Task: estimate the RPBE ΔSCF on r²SCAN+rVV10 geometries result for a surface Ir atom (bonded to 9 Ir, and to S of the adsorbate; 1.0 Å below the adsorbate-free surface's top heavy atom) beside intact adsorbed SF4 on Ir(111) slab with a p(2×2) array of O adatoms in threefold fcc positions (¼ monolayer) (surface concentration Γ = 0.98 nm⁻²) (remark: its lab check passed, but had no case like this; at best metastable, as a reacted form is lower).
Answer: Ir 4f7/2 binding energy (referenced to the Fermi level, calibrated to one measured line) 60.54 eV and Ir 4f7/2 BE shift from the substrate signal -0.27 eV